formula  symmetry  case  functional  remark  result
gas-phase elimination of atomic chlorine from GaFCl2⁺ yielding GaFCl⁺  -  -  ωB97M-V//ωB97X-D3(BJ)  not checked against measurements  dissociation energy (T = 0 K) 1.02 eV
Ru  P63/mmc  P on Ru's site at the I1 stacking fault on (0001)  DFT-r2SCAN  not checked against measurements  segregation energy at the site closest to the fault plane (negative = bound) -0.263 eV
monoclinic HfO2 (P21/c) alloyed with Y and Nb at 6.25% and 6.25% of the metal sites, respectively  -  σ = 0, single SQS configuration, Hf28Y2Nb2O64  r2SCAN+rVV10  not checked against measurements  ε_∞ (mean) 4.67
amorphous In-Ga oxide (In:Ga = 1:2)  -  H atom (neighbours Ga at 1.68 Å (which has 4 O), Ga at 1.80 Å (4 O); nearest O at 2.34 and 2.43 Å) at an O vacancy holding one H (charge -1; as H on metal; the missing O was bonded to 4 Ga; nearest metals Ga at 1.7 Å, Ga at 2.0 Å, Ga at 2.2 Å, Ga at 2.2 Å and Ga at 3.3 Å)  DFT-r2SCAN  such values missed their lab check, which had only other elements; a learned potential made the glass; it may ionize in a larger cell; metals trap two of the electrons, and in HSE06 such forms are almost never as stable as charge +1  ²H quadrupole coupling constant C_Q -0.044 MHz; η_Q 0.84
m-hafnia  -  vacancy–C defect pair (VO–CO), charge -1, spin 1/2, on the O site with 4 Hf at a mean 2.20 Å and the O site with 3 Hf at a mean 2.08 Å, about C1 symmetry, nucleus: C with 4 Hf at 2.09 to 2.17 Å, part of the defect, 4.36 Å from the atom with the most spin  PBEsol on HSE06 geometries  -  isotropic HFCC for ¹³C 6.59 MHz; anisotropic ¹³C HFC A_aniso (A∥ = A_iso + 2A_aniso) 3.91 MHz; integrated spin magnetization in the atom's Voronoi volume 0.058 electrons
amorphous In-Ga-Zn-O (In:Ga:Zn = 3:1:2)  -  O atom (of a hydroxyl; neighbours In at 2.29 Å (which has 6 O), In at 2.32 Å (5 O), In at 2.37 Å (4 O); H at 0.977 Å; 0.98 Å from the defect) at interstitial H (charge -1; as a hydroxyl; nearest metals In at 2.7 Å, In at 2.8 Å, In at 2.8 Å, Ga at 2.9 Å and Zn at 3.3 Å)  LAK ΔSCF on r2SCAN geometries  a learned potential made the glass; it may ionize in a larger cell; metals trap two of the electrons, and in HSE06 such forms are almost never as stable as charge +1; without the cell's charged background, about 0.2 eV higher per unit of positive charge  core-electron binding energy shift ΔCEBE of O 1s from the O mean in the defect-free film 1.63 eV
short-circuited MoN/wz-AlN/MoN heterostructure (N-terminated electrodes, all layers (0001)-oriented)  -  8-cation-layer film, MoN electrodes (NiAs structure) strained to the film's lattice, monodomain, sharp interfaces  PBEsol with a finer k-mesh on r2SCAN+rVV10 geometries  the same calculation in HSE06 missed its lab check; an electrode reconstructed  electron SBH at the interface on the tail side of the polarization vector 2.63 eV; electron Schottky barrier height with polarization pointing toward the interface 3.34 eV; p-type SBH (polarization away from the interface) 1.61 eV; p-type SBH (polarization into the interface) 0.90 eV
the gas-phase dissociation BMe(NMe2) → BMe + NMe2  -  -  r2SCAN-D4//ωB97X-D3(BJ)  not checked against measurements  BDE at 0 K 4.33 eV